First-principles data

Q: What does DFT (PBEsol) give for a film, in (10$\bar{1}$0) orientation, of In2 Mg1 Sc3 (thickness ≈ 9 Å, indexed as {211} in the underlying cubic cell)?
A: The work function is 3.7 eV.

Task: estimate the HSE03 result for a Ge3 Mn2 Pd1 Sc3(010) slab [No. 38] (5.6 Å slab) (remark: not the ground state; doubtful).
Answer: work function 3.6 eV

Q: What does hybrid DFT (HSE06) give for an Ag1 Mg1 Sn1(110) slab [No. 139] (4.5 Å slab) (remark: doubtful)?
A: The work function is 4.0 eV.

Q: What does vdW-DF-cx give for an Ag1 F2(101) slab [No. 140] (3.7 Å slab)?
A: The work function is 7.0 eV.

Task: estimate the hybrid DFT (HSE06) result for the (100) surface of Ag5Se2S [Imm2] (4.4 Å film) (remark: doubtful: the cells may differ in a second way, such as a distortion that only some of them made, so their differences needn't come from the stated change).
Answer: work function 5.6 eV

Task: estimate the vdW-DF3-opt1 result for a film, in (11$\bar{2}$0) orientation, of Rh2 Sr1 Zn1 (~11 Å thick, indexed on the ordered crystal's axes).
Answer: work function 4.0 eV

Q: What does r2SCAN+SOC give for an Al6 Ir1 Si2(10$\bar{1}$0) slab [No. 189] (5.8 Å slab)?
A: The work function is 4.1 eV.

Task: estimate the DFT (r2SCAN) result for a Ru1 Ta5 W4(110) slab [No. 123] (9.0 Å slab).
Answer: work function 4.8 eV

Q: What does DFT (PBEsol) give for the (110) surface of Fe5Pt4Pd [P4/mmm] (7.6 Å film)?
A: The work function is 5.0 eV.

Task: estimate the r2SCAN+D3(BJ)-ATM result for a Hf1 Zr2(10$\bar{1}$0) slab [No. 191] (8.6 Å slab).
Answer: work function 3.2 eV

Q: What does DFT (PBEsol) give for the (110) surface of ScPtAgIn [F-43m] (7.0 Å film)?
A: The work function is 4.2 eV.

Task: estimate the SCAN+rVV10 result for a (0001) film of Rh2In3 (about 11 Å thick, with Cd for the outermost In).
Answer: work function 4.0 eV

Q: What does SG4 give for an Al4 Ni5 Sc1(110) slab [No. 123] (6.1 Å slab)?
A: The work function is 4.3 eV.

Q: What does HSE12 give for an AlB2-type YB$_2$(10$\bar{1}$1) slab [No. 191] (11.4 Å slab)?
A: The work function is 3.2 eV.

Q: What does hybrid DFT (HSE06) give for an Ag1 Cu6(100) slab [No. 71] (3.9 Å slab) (remark: doubtful)?
A: The work function is 4.3 eV.

Task: estimate the hybrid DFT (HSE06) result for the (110) surface of La2PdIn2 [C2/m] (11.2 Å film).
Answer: work function 2.9 eV

Task: estimate the PBEsol+SOC result for a Mg1 Tm1(110) slab [No. 221] (5.4 Å slab).
Answer: work function 3.4 eV

Q: What does DFT (r2SCAN) give for an As dopant on a Se site (next to 1 Hf and 2 Ti) in a sheet of Hf2 Se10 Ti2 V1 (with 10% arsenic) (remark: doubtful)?
A: The work function is 5.5 eV.

Q: What does DFT (r2SCAN) give for a Co1 O6 Pt2(11$\bar{2}$0) slab [No. 162] (10.2 Å slab)?
A: The work function is 6.5 eV.

Task: estimate the hybrid DFT (HSE06) result for a (110) film of Zr2Al3 (about 9 Å thick ({210} on the underlying cubic axes), with Ga for the outermost Al).
Answer: work function 3.6 eV

Q: What does DFT (r2SCAN) give for a Mg5 Zn1(10$\bar{1}$0) slab [No. 155] (7.7 Å slab)?
A: The work function is 3.7 eV.

Task: estimate the DFT (PBEsol) result for a Ba3 Ga2 Ge2(010) slab [No. 71] (10.0 Å slab).
Answer: work function 2.8 eV

Task: estimate the hybrid DFT (HSE06) result for an Ag2 Al1(100) slab [No. 129] (5.7 Å slab).
Answer: work function 4.4 eV

Q: What does hybrid DFT (HSE06) give for a film, in (100) orientation, of Ag1 Ni2 Sn1 (approximately 9 Å in thickness, {0001}-oriented in the parent hexagonal frame, bismuth in place of the outermost tin)?
A: The work function is 4.3 eV.